{"compound": "Fe2 Mn3", "space_group": "P4132", "method": "DFT (r2SCAN)", "principal component of the electric field gradient at the manganese site [×10²¹ V/m²]": 5.62, "η of the EFG at Mn": 0.26, "Mn quadrupolar coupling constant CQ (absolute value) [MHz]": 44.8, "Mn NQR frequency ν_NQR (highest line) [MHz]": 13.3, "principal component of the electric field gradient at the iron site [×10²¹ V/m²]": 3.13, "η of the EFG at Fe": 0.64}
{"compound": "LuOCl", "space_group": "R-3m", "method": "r²SCAN+rVV10", "average Bader volume per Lu atom [Å³]": 12.2, "average Bader volume per O atom [Å³]": 13.3, "average Bader volume per Cl atom [Å³]": 28.8}